First-principles data

crystal; space group; method; result; measured
Mg7CrMo16O32; I222; r2SCAN+U; "ρ_calc 5.54 g/cm³; energy relative to competing phases 30 meV atom⁻¹"; -
TmNb2Fe9; R-3m; r²SCAN; "ρ_calc 8.56 g/cm³; energy relative to competing phases 6 meV atom⁻¹; D(EF) 0.57 per eV per atom"; -
SrFeTeO6; C2; r2SCAN+U; "ρ_calc 4.93 g/cm³; energy relative to competing phases 17 meV atom⁻¹"; -
NaCl; F-43m; r²SCAN; "ρ_calc 1.65 g/cm³; energy relative to competing phases 113 meV atom⁻¹; cohesive energy per atom 3.17 eV per atom"; NaCl (Fm-3m): density 2.15 g/cm³ (initial density of shock specimen), cohesive energy 153 kcal/mol